Simulation summary

## CsCl-type uranium antimonide
rVV10 results
average DOS within approximately ±0.2 eV of the Fermi level: 1.441 states/eV per atom
average Fermi velocity: 1.288 10⁵ m/s
electron spin polarization in an energy window around EF: 82.27 %
Hill shear modulus: 29.03 GPa
Hill Young's modulus EH: 77.30 GPa
stiffness matrix element C11: 121.8 GPa

## Ti4CrPt3 (space group P4/mmm), on the lattice of Ti4CrNi3
PBEsol results
average DOS within approximately ±0.2 eV of the Fermi level: 0.987 states/eV per atom

## tetragonal CuIn5 (space group P4/mmm), (100)-plane biaxial strain: -4.5%, cell clamped out of plane
HSE06 results
average DOS within approximately ±0.2 eV of the Fermi level: 0.367 states/eV per atom
elastic strain energy: 37.40 meV atom⁻¹
average in-plane normal stress (+ tensile, − compressive): -6.052 GPa

## Nb2Co4Si3 (space group P-3m1)
LDA results
average DOS within approximately ±0.2 eV of the Fermi level: 0.770 states/eV per atom

## rock-salt hafnium nitride
LDA results
average DOS within approximately ±0.2 eV of the Fermi level: 0.302 states/eV per atom
average Fermi velocity: 10.95 10⁵ m/s

## cubic ZrAgZn2 (space group Fm-3m)
r2SCAN results
average DOS within approximately ±0.2 eV of the Fermi level: 0.426 states/eV per atom
average Fermi velocity: 5.434 10⁵ m/s

## trigonal Nb3CrAl2C2 (space group P3m1)
SCAN results
average DOS within approximately ±0.2 eV of the Fermi level: 0.386 states/eV per atom

## tetragonal Mg2Sc2Co (space group I4/mmm)
BEEF-vdW results
average DOS within approximately ±0.2 eV of the Fermi level: 0.537 states/eV per atom
electron spin polarization in an energy window around EF: 5.37 %
largest on-site spin moment: 0.867 μ_B
magnetocrystalline anisotropy energy (MAE, easy axis positive): 0.002 meV atom⁻¹
magnetocrystalline anisotropy constant K (K > 0 for an easy axis): 0.013 MJ/m³
μ_orb of the most magnetic element: 0.043 μ_B